Simulation summary

* Ru(0001) (bare) versus SiOCH, represented by methylated amorphous SiO₂ with 2.8 Si–CH₃ and 1.4 OH per nm², initial uptake of (benzene)(1,3-cyclohexadiene)ruthenium after the inhibitor acetic acid (100 Pa; a layer with a one-molecule gap in each cell wherever it stays, which leaves SiOCH with none), under 10 Pa of precursor: transition-state theory on r2SCAN+rVV10 (no better than guessing on published processes) (remark: this method missed its lab check on sticking probabilities; first steps on ideal surfaces, not a film's selectivity; one patch of a glass that a learned potential made; the limits are for a further step that takes 1 s or no time; the slab may have a lower form; this approach missed its lab check on selectivity; uptake on Ru(0001) is rough; uptake on SiOCH may be too low) lower bound on the orders of magnitude by which uptake is faster on Ru(0001) than on SiOCH at 150 °C -14.3, lower bound on the orders of magnitude by which uptake is faster on Ru(0001) than on SiOCH at 250 °C -11.3, lower bound on the orders of magnitude by which uptake is faster on Ru(0001) than on SiOCH at 350 °C -9.3, upper bound on log10 of the uptake-rate ratio, Ru(0001) to SiOCH, at 150 °C -11.8, upper bound on log10 of the uptake-rate ratio, Ru(0001) to SiOCH, at 250 °C -6.8, upper bound on log10 of the uptake-rate ratio, Ru(0001) to SiOCH, at 350 °C -3.4